DFT results

Nb/1T-HfSe₂ monolayer with one upper-face Se monovacancy (one Nb atom, no substrate) by RPBE on r²SCAN+rVV10 geometries (remark: the same calculation in r2SCAN+rVV10 missed its lab check; may not be converged) -> ΔE_TS for passing through the sheet (ref. adatom on pristine sheet) 1.68 eV